First-principles data

[PBE] D022 titanium trialuminide, (100) surface, film 5.7 angstroms in thickness: workfunction = 4.37 eV
[r2SCAN] tungsten diphosphide [Cmc21], (010) surface, film 11.1 angstroms in thickness: workfunction = 4.97 eV
[r2SCAN] AuCuSn8 [C222], (010) surface, film 5.8 angstroms in thickness: workfunction = 3.85 eV
[PBE] TiNiCu [I4mm], (110) surface, film 11.1 angstroms in thickness: workfunction = 4.52 eV
[vdW-DF2] strontium, slab model of the (10-10) surface, ca. 7 Å thick: workfunction = 1.23 eV
[PBE] WSiC2 [R3m], (11-20) surface, 9.3 Å film: workfunction = 4.61 eV
[r²SCAN+rVV10] ordered W0.8Mo0.2 [C2/m], (100) surface, film 12.9 angstroms in thickness: workfunction = 4.48 eV
[PBE] Ag2CuSn [P21/m], (010) surface, 9.3 Å film: workfunction = 4.48 eV